{"compound": "NaFeNbS3", "space_group": "P2_1/m", "method": "r²SCAN", "principal component of the electric field gradient at the sodium site [×10²¹ V/m²]": 0.58, "asymmetry parameter η of the Na EFG tensor": 0.45, "unsigned quadrupole coupling constant (QCC) of Na [MHz]": 1.46, "maximum sodium nuclear quadrupole resonance (NQR) frequency [MHz]": 0.754, "principal component of the electric field gradient at the iron site [×10²¹ V/m²]": -2.29, "asymmetry parameter η of the Fe EFG tensor": 0.10}
{"compound": "Ba2Au3Si", "space_group": "Pmm2", "method": "r²SCAN", "atomic volume [Å³ per atom]": 27.9}
{"compound": "SnBi", "space_group": "P4/nmm", "method": "r2SCAN+rVV10", "L* (CIELAB colour)": 83, "CIELAB a*": 2, "b* value": -3, "C* (CIELAB color)": 4}
{"compound": "Zr3CuAl3Ge2", "space_group": "P-62m", "method": "r²SCAN", "unsigned quadrupole coupling constant (QCC) of Cu [MHz]": 10.9, "maximum copper nuclear quadrupole resonance (NQR) frequency [MHz]": 5.46, "principal component of the electric field gradient at the aluminum site [×10²¹ V/m²]": 1.22, "asymmetry parameter η of the Al EFG tensor": 0.99, "unsigned quadrupole coupling constant (QCC) of Al [MHz]": 4.33, "maximum aluminum nuclear quadrupole resonance (NQR) frequency [MHz]": 1.15}